crystal  symmetry  case  method  remark  result
AuClS₂  C222₁  same cell size and shape as AuS₂Br  HSE06+D3  -  mean nearest-neighbor separation 2.166 Å; avg. NN distance at the Cl site (2 neighbors) 2.490 Å
strontium copper nickel fluoride (SrCu₂NiF₈)  P2/m  -  GGA-PBEsol  not the ground state  lowest zone-center optical phonon frequency (negative if imaginary) -201.8 cm⁻¹
Pd-Au-Ga compound PdAu₆Ga  I4/mmm  -  HSE  -  ΔEf -0.16 eV atom⁻¹
B2 CuTi  -  -  GGA-PBEsol  -  net magnetization 0.43 μ_B/atom